Simulation summary

| Formula | Symmetry | Case | Method | Average volume per atom [Å³/atom] |
|---|---|---|---|---|
| lanthanum yttrium oxide LaYO3 | P-3m1 | - | r2SCAN | 15 |
| Y-Au-In compound Y3Au2In | P4/mmm | +1% biaxial strain in the (100) plane | r²SCAN+SOC | 24 |